Calculated properties

formula, symmetry, system, method, result
Li2SrSnTe2Se2, Fmm2, -, PET-OMat-S (machine-learned potential), V/N 29.3 A^3/atom
In3GaAl2N6, P3m1, (0001) plane strained biaxially by -1.2%, DFT-HSE06, wavenumber of the lowest-lying optical phonon at the Brillouin zone centre (negative if imaginary) 55.60 cm-1